HIOSr in C2/m, #12, in the SrHOBr lattice / HSE06+BSE / refractive index at 589 nm including excitonic effects 2.065
AuGaPdPt in P4mm, #99 / PET-OMAD-S (machine-learned potential) / bulk elastic modulus 180 GPa